1. ScPdAs (space group F-43m): the relaxation of a second structure type (r2SCAN) change in DFT band gap on transformation to the ZrBeSi-type structure -0.55 eV, volume change on transformation to the ZrBeSi-type structure -5.2 %